First-principles data

At the DD-RSH-CAM level, an interstitial P atom in ordered Sc0.125Al0.875N in #8 (ordered phase of the alloy) (remark: the guest may have taken a host atom's site; this charge state isn't settled) shows a distance between P and its nearest neighbor N in the +5 charge state of 1.65 angstrom and a distance between P and its nearest neighbor Al in the -3 charge state of 2.21 angstrom.